formula	space group	case	theory	electronic DOS in a window of about ±0.2 eV centered on the Fermi energy [states/eV per atom]	electron spin polarization in an energy window around EF [%]	highest spin moment of any atom [μ_B]
FeCoB	Fmmm	(110) surface, 7.1 Å film	PW91	0.744	-32.24	2.631